Calculated properties

Ti(NH₂)Br₃(ads) → Ti(NH)Br₃(ads) + H(ads) on TiN(100) with mixed N/Ti termination by rev-vdW-DF2 (remark: this method puts whole depositions too far uphill) -> ΔE_r (each adsorbed species calculated separately) 0.82 eV
the gas-phase reaction La(nacnac)3 → La(nacnac)2 + nacnac, nacnac: N,N'-dimethyl-2,4-pentanediiminato by r2SCAN-D4//PBE0-D3(BJ) (remark: not checked against measurements; the functionals disagree widely) -> enthalpy of bond dissociation at 298 K 401.0 kJ/mol
the gas-phase ion-pair formation e⁻ + SiHFClI → SiHClI⁺ + F⁻ + e⁻ by B2GP-PLYP-D3(BJ)//ωB97X-D3(BJ) (remark: not checked against measurements) -> thermodynamic threshold (T = 0 K) 10.57 eV
interstitial H in amorphous InGaZnO4 of low density (5.53 g/cm³), 168-atom sample no. 3, Fermi level at the conduction band minimum, against ½H2 by r2SCAN meta-GGA (remark: a learned potential made the glass; the activation energy is too high, to judge by measurements) -> E_form,min + E_mig (long-range), charge +1 0.09 eV